Simulation summary

Mg-La-Ni-Zn compound MgLaNi<sub>2</sub>Zn<sub>2</sub> (space group P-3m1, no. 164) | SevenNet-0 (machine-learned potential) (remark: without LO-TO splitting) | highest-frequency Γ mode without LO–TO splitting: 235 cm^-1
Li2Te (space group P4/nmm) | HSE06 | calculated electronic band gap: 2.7 eV
tetragonal DyRh2PtB (space group P4/mmm, No. 123) | PET-OMat-S (machine-learned potential) | incompressibility: 183 GPa
B<sub>5</sub>N<sub>4</sub>As (space group Imm2, no. 44) | r2SCAN | formation energy: -0.6 eV per atom
ordered Sr<sub>0.75</sub>Ba<sub>0.25</sub>S (space group P4/mmm, no. 123) | HSE06 | formation energy: -2.3 eV per atom
MgScPtZn (space group F-43m) | HSE06 | C<sub>44</sub>: 66.86 GPa | ν<sub>H</sub>: 0.313 | longitudinal sound speed in the polycrystalline material: 4.457 km s⁻¹ | polycrystalline transverse sound velocity: 2.323 km s⁻¹ | Debye temperature (elastic): 300.2 K
GaPOS<sub>3</sub> (space group P1, no. 1), -1.2% uniaxial strain along [001] | r2SCAN | energy relative to the unstrained structure: 0.307 meV per atom | uniaxial normal stress (compression negative): -0.387 GPa
Ru-Pt-Al compound Ru<sub>2</sub>PtAl<sub>3</sub> (space group Cmmm, no. 65) | r2SCAN (remark: without LO-TO splitting) | highest-frequency Γ mode without LO–TO splitting: 353 cm^-1